Computed values

Crystal  Symmetry  Method  Result
monoclinic K₃BAs₂  C2/c  r2SCAN+rVV10  field gradient Vzz (B) -2.59 ×10²¹ V/m²; field gradient's asymmetry (B) 0.00; quadrupole coupling size (B) 2.54 MHz; highest NQR line (B) 1.27 MHz; field gradient Vzz (As) -2.78 ×10²¹ V/m²; field gradient's asymmetry (As) 0.09
monoclinic Sr₃PtI₃  P2₁/m  r2SCAN+rVV10  magnetisation 0.030 T; spin polarisation at Fermi level -5 %
TaNbSi  Fmmm  r²SCAN  elastic constant (C44) 91.5 GPa; elastic constant (C55) 140 GPa; elastic constant (C66) 137 GPa
Zr5Mn4Cu  P4/mmm  r²SCAN  mean Bader basin volume (Zr) 17.5 Å³; mean Bader basin volume (Mn) 20.2 Å³; mean Bader basin volume (Cu) 18.9 Å³